Simulation summary

OsLaO₄ (space group No. 36), (0 1 0) slab
functional: DFT (r2SCAN)
surface energy: 0.73 J/m2

Mg₄CaTe₅ (space group No. 139)
functional: r²SCAN+rVV10
shear modulus: 32 GPa
Young's modulus: 79 GPa